Rb₄Te₃Se [Pm], (001) plane strained biaxially by +3% / rMS-RPBEl / hole effective mass (harmonic mean over directions) 0.797 m₀
C₁₀H₁₂O₈ [P1̄], under 1.5 GPa pressure / MGGAC (remark: doubtful) / hole effective mass (harmonic mean over directions) 4.944 m₀
Na₂Li₂MgZnTe₄ [Cm] / r²SCAN+rVV10 / hole effective mass (harmonic mean over directions) 0.569 m₀
NiPtO₄ [P3̄m1] / r²SCAN+rVV10 / hole effective mass (harmonic mean over directions) 2.552 m₀